Computed values

1. AlPSe3 [R-3], on the lattice of FePSe3: r²SCAN+rVV10 density of states within about 0.2 eV of the Fermi level 0.281 states/eV per atom
2. Be2RuPt [P4/mmm], sheared by +3.6% between the [100] and [001] axes: PET-OMAD-S (machine-learned potential) (remark: without LO-TO splitting) top optical phonon 517 cm-1